Q: What does DFT (PBEsol) give for MoWCr2N4 (P-6m2, hexagonal)?
A: The electronic DOS in a window of about ±0.2 eV centered on the Fermi energy is 0.582 states/eV per atom, the isotropic shear modulus μ (Hill approximation) is 236.8 GPa, the Hill-averaged Young's modulus is 587.1 GPa, the second-order elastic constant C11 is 656.0 GPa, the second-order elastic constant C12 is 207.7 GPa and the second-order elastic constant C13 is 218.4 GPa.

Task: estimate the HISS result for the (11-20) surface of Hf3C2 (R-3m) (4.9 Å film).
Answer: electronic DOS in a window of about ±0.2 eV centered on the Fermi energy 0.409 states/eV per atom

Q: What does MS1 give for a two-dimensional crystal of GeBiSbTe4 (Pm, monoclinic) (1 monolayer) (remark: doubtful: it includes the strain energy of another functional's geometry)?
A: The E_f is -0.10 eV atom⁻¹.

Q: What does hybrid DFT (HSE06) give for Au6GeBi2(0001) (P-3m1, trigonal) (film thickness 12.3 Å) (remark: doubtful)?
A: The electronic DOS in a window of about ±0.2 eV centered on the Fermi energy is 0.259 states/eV per atom.